First-principles data

SevenNet-l3i5 (machine-learned potential) predicts that NbTaO₄ (space group Cmmm) has a lowest optical phonon frequency at Γ (imaginary shown as negative) of 102.3 1/cm.
LDA gives CuMgO₂ (space group P6̄m2) (remark: doubtful) a lowest optical phonon frequency at Γ (imaginary shown as negative) of 235.2 1/cm.
PBE predicts that a sheet of SnSeTe has a lowest optical phonon frequency at Γ (imaginary shown as negative) of 24.51 1/cm.
PET-MAD-S 1.6 (machine-learned potential) predicts that WHfN (space group Cm) has a lowest optical phonon frequency at Γ (imaginary shown as negative) of 86.58 1/cm.
MACE-MPA-0 (machine-learned potential) predicts that GaBP₂ (space group R3m) has a lowest optical phonon frequency at Γ (imaginary shown as negative) of 118.3 1/cm.
PET-MAD-S 1.6 (machine-learned potential) gives a sheet of ZnSnTe₂ (biaxial strain ε_∥ = +1.5%) a lowest optical phonon frequency at Γ (imaginary shown as negative) of 26.17 1/cm.
r2SCAN+rVV10 predicts that ZnO (space group P4/nmm) has a lowest optical phonon frequency at Γ (imaginary shown as negative) of -209.0 1/cm.
LDA predicts that a sheet of ScInSTe₂ (biaxial strain ε_∥ = -2%) has a lowest optical phonon frequency at Γ (imaginary shown as negative) of 21.17 1/cm.
LDA gives AlGaSb₂ (space group P4̄m2) (+3% [110] uniaxial strain) a lowest optical phonon frequency at Γ (imaginary shown as negative) of 58.17 1/cm.
MACE-MPA-0 (machine-learned potential) predicts that GeSb₂Se₂Te₂ (space group Imm2) has a lowest optical phonon frequency at Γ (imaginary shown as negative) of -105.0 1/cm.
EAM (force field) predicts that TaTi (space group Cmmm) has a lowest optical phonon frequency at Γ (imaginary shown as negative) of 73.66 1/cm.
CHGNet 0.3.0 (machine-learned potential) predicts that InC (space group P6₃/mmc) has a lowest optical phonon frequency at Γ (imaginary shown as negative) of -113.0 1/cm.
LDA predicts that SnPbSSe (space group R3m) has a lowest optical phonon frequency at Γ (imaginary shown as negative) of 23.06 1/cm.
PET-MAD-S 1.6+D3(BJ) (machine-learned potential) predicts that AlCuCl₂Br₂ (space group Cm) has a lowest optical phonon frequency at Γ (imaginary shown as negative) of 39.11 1/cm.
MACE-MPA-0 (machine-learned potential) predicts that ScAgCs₂F₆ (space group Fm3̄m) has a lowest optical phonon frequency at Γ (imaginary shown as negative) of 54.86 1/cm.
PBEsol predicts that CaSrAsBr (space group Pmm2) (in the SrCaAsI lattice) has a lowest optical phonon frequency at Γ (imaginary shown as negative) of 45.06 1/cm.
PBEsol predicts that Al₃Ga₂P₄As (space group R3m) has a lowest optical phonon frequency at Γ (imaginary shown as negative) of 54.83 1/cm, an average ε_∞ of 9.527, a zero-frequency electronic refractive index (directional average) of 3.087 and a refractive index difference n_e − n_o of -0.004.
PBEsol gives HgCdSSe (space group P3m1) (-0.8% [0001] uniaxial strain) a lowest optical phonon frequency at Γ (imaginary shown as negative) of 26.47 1/cm.
EAM (force field) gives NiCu4Al2 (space group R3m) (remark: doubtful: it relaxed to a cell whose proportions differ from the given one's by over 8%) a lowest optical phonon frequency at Γ (imaginary shown as negative) of 31.72 1/cm.
PET-MAD-S 1.6 (machine-learned potential) gives Pb₃Ca₂Ge₃ (space group P4̄m2) a lowest optical phonon frequency at Γ (imaginary shown as negative) of -73.46 1/cm.
MACE-MPA-0 (machine-learned potential) predicts that Pt2ZnAg (space group P4/mmm) (-3% biaxial strain in the (001) plane, other dimensions held) has a lowest optical phonon frequency at Γ (imaginary shown as negative) of 105.0 1/cm.
MACE-MPA-0 (machine-learned potential) predicts that AlCuNiRu (space group P4mm) has a lowest optical phonon frequency at Γ (imaginary shown as negative) of 135.9 1/cm.
PBE predicts that HP3-SiS₂ (biaxial ε_∥ = -0.8%, (001) plane) has a lowest optical phonon frequency at Γ (imaginary shown as negative) of 112.9 1/cm, an average ε_∞ of 5.108, a zero-frequency electronic refractive index (directional average) of 2.260 and a refractive index difference n_e − n_o of 0.044.
rev-vdW-DF2 predicts that ZnHgTe₂ (space group R3m) (+3% equibiaxial strain in (0001), other strain components zero) has a lowest optical phonon frequency at Γ (imaginary shown as negative) of 39.18 1/cm.
PBE predicts that layered hexagonal AlN (space group P6₃/mmc) (biaxial ε_∥ = +1.5%, (101̄0) plane) has a lowest optical phonon frequency at Γ (imaginary shown as negative) of 62.05 1/cm, an average ε_∞ of 4.726 and a zero-frequency electronic refractive index (directional average) of 2.174. In the lab, unstrained AlN (P63mc) shows an electronic permittivity of 4.6 and a refractive index of 2.15 (at 413.3 nm).
PBEsol gives AlRuTaTi (space group P4mm) a lowest optical phonon frequency at Γ (imaginary shown as negative) of 127.5 1/cm.
PBEsol gives hexagonal Na3Bi (space group P63/mmc) a lowest optical phonon frequency at Γ (imaginary shown as negative) of 32.99 1/cm.
PBEsol gives Sn₃S₂Se (space group I4/mmm) a lowest optical phonon frequency at Γ (imaginary shown as negative) of 15.45 1/cm.
MACE-MPA-0 (machine-learned potential) gives TiSiO₄ (space group Cmmm) a lowest optical phonon frequency at Γ (imaginary shown as negative) of 174.6 1/cm.
PET-OMat-S (machine-learned potential) predicts that Mg₂Na₂CTe (space group Pmm2) has a lowest optical phonon frequency at Γ (imaginary shown as negative) of -70.67 1/cm.
MACE-MPA-0 (machine-learned potential) gives CuTi (space group P3m1) a lowest optical phonon frequency at Γ (imaginary shown as negative) of 46.26 1/cm.
PBEsol gives AlB2-type HfB₂ (space group P6/mmm) (biaxial ε_∥ = +1.6%, (0001) plane) a lowest optical phonon frequency at Γ (imaginary shown as negative) of 443.9 1/cm.